Al8Pt2Rh3Ir3 (C2/m)
functional: rev-vdW-DF2
remark: doubtful: it includes the strain energy of another functional's geometry
total energy minus that of the Fmm2 configuration in which 57% of pairs are unlike: -5.132 meV per atom